DFT results

At the optB86b-vdW level, tetragonal HfTe₄ (space group P4/mcc) shows a formation energy from the elements of -0.50 eV/atom.
According to r²SCAN, the (11-1) surface of Pd8Ge2Si (space group C2/m) has a surface energy of 1.47 J m⁻².
According to r²SCAN, zincblende GaP (space group F4̄3m) has a conduction-band density of states effective mass of 1.30 mₑ, a hole density-of-states effective mass of 1.39 mₑ, a smallest splitting between the lowest and next conduction bands near the conduction band minimum of 0.18 eV, an electron effective mass in the lightest direction of 0.34 mₑ, a m*e along the heaviest axis of 0.34 mₑ and an abs(Ec↑ − Ec↓) of 0.00 eV. Measurements on it find an electron mass of 0.25 m_e (n-type, cyclotron mass, B along [100], pulsed-field cyclotron resonance).
According to r2SCAN+rVV10, Cs3HgI5 (space group Pbca) has an atomic volume of 47.6 Å³/atom.
At the G₀W₀@r2SCAN, with spin-orbit coupling where it matters, averaged at 300 K, over all directions level, rhombohedral Ca₂Hf₇O₁₆ (space group R3̄) shows a direction-averaged hole mass from G0W0 of 4.25 mₑ.
At the r2SCAN+rVV10 level, triclinic CaAs₂P (space group P1̄) shows an atomic volume of 22.0 Å³/atom.
At the r²SCAN level, Mn2VO5 (space group C2/c) shows a D_calc of 4.11 g/cm^3, a formation energy ΔEcp relative to the most competing phases of 29 meV atom⁻¹ and an energy of cohesion of 5.44 eV/atom.
At the r2SCAN+rVV10 level, trigonal InSnSb(022̄1) surface (space group P3m1) shows a surface energy of 0.56 J m⁻².
According to r²SCAN, rhombohedral Sm₆OsO₁₂ (space group R3̄) has a D_calc of 7.72 g/cm^3 and a formation energy ΔEcp relative to the most competing phases of -3 meV atom⁻¹.
At the HSE06, on the structure from r2SCAN+rVV10 level, tetragonal ordered ZnTe₀.₅S₀.₅ (space group I4̄2d) shows an ε∞ (HSE06) of 6.38.
At the AMSET (on r2SCAN's bands) level, orthorhombic Sr₇GeN₆ (space group Pbcn) shows an electron mobility in the photodiode of 96.2 cm² V⁻¹ s⁻¹ and a mobility μp of holes in the photodiode material of 1.7 cm² V⁻¹ s⁻¹.
According to r2SCAN, from the optical spectrum, tetragonal ScNiBC (space group P4/nmm) has a conduction-electron plasma energy of 2.88 eV.